Calculated properties

otherwise H-terminated Si(110), reaction SiH2CH3* + H* → SiH2* + CH4(g) (elimination from an adsorbed fragment; the group's CH3 leaves with the other site's H) at two bonded surface atoms (Si-SiH2CH3 and Si-H), computational cell spanning 1.25 nm^2 by RPBE//r²SCAN+rVV10 (remark: not checked against measurements) -> reaction energy (to the separated products, at the best site found) 1.02 eV
hexagonal La2O3 in P-3m1, Al on La's site, charge +1, spin 1/2, about Cs symmetry, nucleus: Al with 4 O at 1.80 to 1.81 Å, part of the defect, 3.39 Å from the atom with the most spin by r²SCAN on HSE06 geometries -> ²⁷Al CQ 7.73 MHz, atomic spin population (Voronoi partitioning) -0.003 electrons
β-Ga₂O₃ (010) facet (fluorinated, rearranged, F in terminal and bridging positions) after an areal HF uptake of 2.9 nm⁻², in-plane supercell area: 1.37 nm2 by RPBE//r²SCAN+rVV10 (remark: a rebuilt layer, which a real surface needn't reach) -> vacuum level shift relative to the unmodified surface, referenced to the electrostatic potential deep in the slab -1.07 eV
gas-phase dissociative ionization e⁻ + Te(OMe)2 → Te(OMe)⁺ + OCH3 + 2 e⁻ by CCSD(T)//ωB97X-D3(BJ) (remark: not checked against measurements) -> Eth (thermochemical, 0 K) 10.76 eV
a-InGaZnO₄ (cooling rate 270 K/ps), In atom (neighbours O at 2.04, 2.06, 2.08 and 2.14 Å; nearest metal Ga at 2.87 Å; 2.43 Å from the defect) at an O vacancy (charge +2; the missing O was bonded to 2 In and 1 Ga; nearest metals Ga at 1.9 Å, In at 2.4 Å, In at 2.6 Å, Ga at 3.5 Å and Ga at 3.5 Å) by r²SCAN ΔSCF (remark: not checked against measurements; a learned potential made the glass; without the cell's charged background, about 0.2 eV higher per unit of positive charge) -> EB(In 3d) − ⟨EB(In 3d, defect-free film)⟩ 0.37 eV
pseudomorphic Co overlayer on Pt(111), 2 atomic layers by r²SCAN+rVV10 (remark: the slab's magnetism may be an artefact) -> surface work function 4.32 eV, shortest bond from the contact layer to a substrate Pt atom 2.60 Å, net atomic charge from Bader analysis, per first-layer atom 0.28 e, magnitude of the topmost atomic layer's Hirshfeld magnetic moment per atom (spin only) 2.01 μB, d-band center of the top layer relative to the Fermi level -1.85 eV
amorphous Al2O3 with 7.2 OH per nm², reaction Mo(CO)6 → Mo(CO)5* + CO at a full inhibitor layer of ethanethiol (bound by EtSH + OH* → C2H5S* + H2O; 4.5 per nm²), less one molecule per cell,, 1.11 nm² cell by ωB97M-V//r²SCAN+rVV10 (remark: not checked against measurements; one patch of a glass that a learned potential made; the slab has a lower form) -> ETS relative to the separated reactants 0.51 eV, activation barrier from the adsorbed state 1.26 eV, reaction energy with the products still adsorbed, referenced to the separated reactants 0.09 eV, reaction energy between isolated reactants and isolated products 0.10 eV
densified amorphous SiO2, one NO molecule, at one cell's bottleneck, in a ring of 8 Si and 8 O atoms, centred 1.68 Å from the nearest atom of the undisturbed glass, closest contact N to O 2.36 Å, at the transition state by r²SCAN+rVV10 (remark: the glass is a bond-switching model; the search can miss sites where the gas takes an electron or reacts; a lower path may be missing) -> guest harm. vib. freq. (highest, glass fixed) 1950 1/cm, guest harm. vib. freq. (2nd highest, glass fixed) 330 1/cm, 3rd highest harmonic frequency of the guest (host atoms fixed) 280 1/cm, 4th highest harmonic frequency of the guest (host atoms fixed) 240 1/cm, 5th highest harmonic frequency of the guest (host atoms fixed) 170 1/cm
single Ag atom on freestanding monolayer h-BN with a single B vacancy whose 3 rim atoms are exchanged for O by HSE06+rVV10 on r²SCAN+rVV10 geometries (remark: not checked against measurements) -> energy barrier for passing through the monolayer from the landing site 3.91 eV
the gas-phase reaction Ga(nPr)Cl2 → GaCl2 + nPr by a collision-limit estimate on PBE0-D3(BJ) (remark: not checked against measurements) -> upper-limit estimate of log10(k∞ / s⁻¹) at T = 200 °C -12.6, upper-limit estimate of log10(k∞ / s⁻¹) at T = 300 °C -6.9, upper-limit estimate of log10(k∞ / s⁻¹) at T = 400 °C -3.0
gas-phase reaction InMe2Cl + H2O → InMe2(OH) + HCl by CCSD(T)//PBE0-D3(BJ) (remark: not checked against measurements) -> 298 K reaction enthalpy 91.3 kJ/mol
the gas-phase dissociative ionization e⁻ + SiF3(SMe) → SiF3⁺ + SMe + 2 e⁻ by CCSD(T)//ωB97X-D3(BJ) (remark: not checked against measurements) -> Eth (thermochemical, 0 K) 13.10 eV
beta-Si₃N₄ in P6₃/m, defect pair of O in an interstitial position and O on the N site, charge 0, spin 1/2, on the N site with 3 Si at a mean 1.73 Å, about Cs symmetry, nucleus: Si with 1 O at 1.64 Å and 3 N at 1.71 to 1.73 Å, part of the defect, 1.64 Å from the atom with the most spin by HSE06 hybrid DFT (remark: the isotropic part lacks core polarization) -> weakest principal silicon-29 hyperfine coupling 18.7 MHz, intermediate-magnitude principal value of the ²⁹Si hyperfine tensor 20.7 MHz, ²⁹Si principal hyperfine coupling constant of largest magnitude 20.8 MHz
FeSi-type RuSi in P213, interstitial Al, with the pure elements as reservoirs by r²SCAN with HSE06 band edges (remark: an unsure finite-size correction; a lower state may be missing; not checked against measurements) -> defect formation energy with EF halfway between the VBM and CBM 4.06 eV, stable charge state q at midgap EF 2 e
Zn in place of one Al atom in the top plane of the Al/Ni-terminated NiAl(110) surface by r²SCAN+rVV10 on rescaled rev-vdW-DF2 geometries (remark: the same calculation in rev-vdW-DF2 missed its lab check on pure metals) -> substitution energy of Zn for Al relative to bulk Zn and bulk Al 0.76 eV, energy change on moving the impurity to this site from an equivalent site 4.2 Å below the surface -0.06 eV
gas-phase dissociative ionization e⁻ + Rh(thd)(CO)2 → Rh(thd)(CO) + CO⁺ + 2 e⁻, thd: 2,2,6,6-tetramethyl-3,5-heptanedionato by ωB97M-V//ωB97X-D3(BJ) (remark: not checked against measurements) -> Eth (thermochemical, 0 K) 16.25 eV
pair of neutral Rb and Pb atoms in vacuum, lowest state found, referenced to the free atoms by scalar-relativistic PBE0 (remark: not checked against measurements) -> interatomic potential energy U(r) at r = 0.8 Å 703.9 eV, interatomic potential energy U(r) at r = 0.9 Å 437.2 eV, interatomic potential energy U(r) at r = 1 Å 278.8 eV
unimolecular decomposition of MoOBr₄(g) to MoOBr₃(g) and Br(g) by r²SCAN-D4//ωB97X-D3(BJ) (remark: not checked against measurements) -> bond dissociation energy D_0 1.65 eV
cobalt silicide (CoSi) in P2₁3, P in an interstitial position by r2SCAN meta-GGA (remark: a host atom left its site as it relaxed) -> relaxation volume in a 216-site supercell 19.6 Å³, shortest defect–Si distance 2.04 Å, Bader charge of the P defect atom -1.65 e
Ge-Sn bond oxidation in an aqueous medium with H₂O₂ as the oxidizing agent (GeSn represented by a GeF₃-SnH₃ cluster), with 3 extra water molecules treated explicitly, 1 mol L⁻¹ etchant, oxidation via a multistep mechanism by ωB97M-V/SMD//B3LYP-D4 (remark: this method missed its lab check) -> electronic energy of the fourth transition state relative to the separated reactants (Sn-O forms and Sn-O breaks) -4.7 kJ/mol, electronic energy of the fourth intermediate relative to the separated reactants (with the bond broken and nothing in its place) -20.3 kJ/mol, electronic energy of the fifth transition state relative to the separated reactants (Ge-O forms and O-O breaks) 50.2 kJ/mol, electronic energy of the post-reaction complex with respect to the separated reactants -427.9 kJ/mol
a-InZnO (In:Zn = 1:5), In atom (neighbours O at 2.09, 2.13, 2.16, 2.19 and 2.24 Å; nearest metal Zn at 2.97 Å; 3.26 Å from the defect) at interstitial H (charge 0; as H on metal; nearest metals Zn at 1.6 Å, Zn at 1.8 Å, In at 2.7 Å, Zn at 2.9 Å and Zn at 2.9 Å) by LAK on r²SCAN geometries (remark: a learned potential made the glass; the structure isn't a minimum in HSE06; the isotropic part lacks core polarization; this form is never the stable one in HSE06) -> a_iso(¹¹⁵In) -52.9 MHz, smallest-magnitude principal value of the ¹¹⁵In hyperfine tensor -51.7 MHz, A_mid(¹¹⁵In) (hyperfine principal value of intermediate magnitude) -53.1 MHz, A_max(¹¹⁵In) (hyperfine principal value of largest magnitude) -53.9 MHz
the reaction Al(CH3)I* → AlI* + CH3* on Al-terminated Al3Ta(110) by optB88-vdW//rev-vdW-DF2 (remark: this method puts whole depositions too far uphill; the surface itself rearranges) -> reaction energy at infinite separation of the adsorbed species 0.55 eV
amorphous HfO2 with 6.7 OH per nm², reaction O-[C5H13O2Si]* + Hf(NEtMe)4 → O-Hf(NEtMe)3* + [C5H13O2Si]NEtMe* (Hf(NEtMe)4 = tetrakis(ethylmethylamido)hafnium) at a full inhibitor layer of trimethoxy(propyl)silane (bound by Si(nPr)(OMe)3 + H* → SiC5H13O2* + CH4O; 2.5 per nm²), less one molecule per cell,, 1.19 nm² cell by optB88-vdW//r²SCAN+rVV10 (remark: not checked against measurements; one patch of a glass that a learned potential made; other bonds change too) -> reaction energy with the products still adsorbed, referenced to the separated reactants -0.63 eV
Rh(111) with an adatom, reaction RhCl2(PMe3)* + PMe3(g) → RhCl2(PMe3)2* at the added Rh atom (originally bonded to 3 Rh), 1.55 nm² cell by r²SCAN+rVV10 (remark: not checked against measurements; a state may be metastable; its electronic state is in doubt; r2SCAN+rVV10's magnetism here may be an artefact) -> reaction energy of the ligand's uptake -1.86 eV
Ru(0001) (clean surface), reaction Hf(MeCp)2Me(OMe) → C14H19HfO* + H* (by C-H scission; Hf(MeCp)2Me(OMe) = methoxo(methyl)bis(methylcyclopentadienyl)hafnium) at a full inhibitor layer of pyridine (bound by pyridine → pyridine*; 2.5 per nm²), less one molecule per cell,, surface cell area 1.57 nm², p = 10 Pa by transition-state theory on optB88-vdW//r²SCAN+rVV10 (remark: not checked against measurements; an unconfirmed saddle; assumes that the H is carried off; with estimated vibrations) -> log10 of the net turnover frequency in s⁻¹ at 150 °C, neglecting competing reactions 4.1, log10 of the net turnover frequency in s⁻¹ at 250 °C, neglecting competing reactions 4.1, log10 of the net turnover frequency in s⁻¹ at 350 °C, neglecting competing reactions 4.0
one Au atom on a substrate-free 1T-SnS₂ single layer with an isolated S vacancy in the upper atomic plane of S, where the adatom comes to rest after approaching the upper face by r²SCAN+rVV10 (remark: the spin state depends on the k-mesh) -> μ_Au (Hirshfeld) 0.04 μB, net spin moment 1 μB
gaseous HfCl3(OAc), name: (acetato)trichlorohafnium by binary-encounter-Bethe (BEB) theory on Hartree-Fock orbitals with an ωB97M-V threshold (remark: not checked against measurements; Hartree-Fock's electronic state may differ from DFT's) -> σ_ion (total, electron impact, 12 eV) 0.0753 Å², σ_ion (total, electron impact, 15 eV) 1.43 Å², σ_ion (total, electron impact, 20 eV) 5.47 Å², σ_ion (total, electron impact, 30 eV) 11.5 Å², σ_ion (total, electron impact, 50 eV) 16.8 Å², σ_ion (total, electron impact, 70 eV) 18.3 Å²
TaH₃* → TaH₂* + H* on the Si-terminated TaSi₂(101̄2) surface by harmonic transition-state theory on optB88-vdW//rev-vdW-DF2 (remark: the same calculation in rev-vdW-DF2 missed its lab check on barriers; the surface itself rearranges) -> log10(kf/s⁻¹) at 200 °C 8.5, log10(kf/s⁻¹) at 300 °C 9.3, log10(kf/s⁻¹) at 400 °C 9.9, log10 of the reverse reaction rate per site in s⁻¹ at unit coverages and 300 °C 9.5
Ta in Im3̄m, P = 4 GPa, hydrostatic and constant by r2SCAN meta-GGA -> lattice parameter a 3.282 Å [measured: Ta (cubic, Im-3m) at ambient pressure: a = 3.303 Å]
CCCCC adspecies on the Si termination of NbSi₂(101̄2) by rev-vdW-DF2 -> total net Bader charge summed over the adsorbate atoms -3.98 e, ΔΦ upon adsorption (1 adsorbate per 1.53 nm²) -0.12 eV, harmonic ν_max of the adsorbate 1754 1/cm
Al/V co-substituted HfO₂ (monoclinic, P21/c) with cation fractions of 3.12% and 3.12%, respectively, zero stress, one Hf₃₀AlVO₆₄ special quasirandom structure (SQS) by r²SCAN+rVV10 (remark: not checked against measurements) -> bulk modulus (Voigt–Reuss–Hill average) 194 GPa, Hill-averaged shear modulus 93 GPa
conversion of adsorbed Ir(CH₂CHCH₂)₃ and adsorbed oxygen into adsorbed Ir(CH₂CHCH₂)₂(CH₂CCH₂) and adsorbed OH on Ir(111) by RPBE//rev-vdW-DF2 (remark: a lower path, on which other bonds change too, may exist) -> activation energy relative to the separately adsorbed reactants 1.25 eV